{"formula": "NaCdIrH6", "sg": "F-43m", "case": "at 5 GPa", "xc": "HSE06", "cell length a [Å]": 6.791, "density ρ [g/cm^3]": 7.076, "mean nearest-neighbour (NN) spacing [Å]": 1.820, "shortest bond length from Cd to its first coordination sphere [Å]": 2.401, "distance from cadmium to the furthest atom in its first coordination sphere [Å]": 2.401, "volumetric strain [%]": -6.963}
{"formula": "Nb5W", "sg": "Cmmm", "xc": "r2SCAN", "cell length a [Å]": 4.652, "unit-cell edge length b [Å]": 13.90, "c-axis lattice parameter [Å]": 3.266, "density ρ [g/cm^3]": 10.20, "mean nearest-neighbour (NN) spacing [Å]": 2.809, "average nearest-neighbor distance around Nb (CN = 8) [Å]": 2.843}
{"formula": "intermetallic Mg4Sc4ZnCu", "sg": "Cmmm", "xc": "r2SCAN", "cell length a [Å]": 4.706, "unit-cell edge length b [Å]": 18.96, "c-axis lattice parameter [Å]": 4.706, "density ρ [g/cm^3]": 3.211, "mean nearest-neighbour (NN) spacing [Å]": 2.922}
{"formula": "In4AsPBi2", "sg": "I-4", "case": "+0.75% biaxial strain parallel to (001)", "xc": "r2SCAN", "cell length a [Å]": 6.439, "c-axis lattice parameter [Å]": 12.53, "density ρ [g/cm^3]": 6.284, "mean nearest-neighbour (NN) spacing [Å]": 2.682, "shortest bond length from P to its first coordination sphere [Å]": 2.594, "distance from phosphorus to the furthest atom in its first coordination sphere [Å]": 2.594}